{"formula": "TlHCl2", "sg": "P21/m", "case": "sheet, 1 layer", "xc": "rVV10", "E_vac − E_CBM [eV]": 3.63}
{"formula": "MgBe2N2", "sg": "P-3m1", "case": "(10-11) surface, 9.1 Å film", "xc": "r2SCAN", "E_vac − E_CBM [eV]": 0.99}
{"formula": "FrAgS", "sg": "Cmcm", "case": "(010) surface, 13.7 Å film", "xc": "LDA", "E_vac − E_CBM [eV]": 2.45}
{"formula": "tetragonal Cs2TeCl4Br2", "sg": "I4/mmm, No. 139", "case": "(100) slab, film thickness 11.3 Å", "xc": "r2SCAN+D4", "E_vac − E_CBM [eV]": 3.86}